First-principles data

With r²SCAN+rVV10, we obtain for orthorhombic RbHg2InSe4 (rubidium mercury indium selenide) [No. 23] (remark: doubtful) a hole effective mass mh* harmonically averaged over directions of 1.364 m0.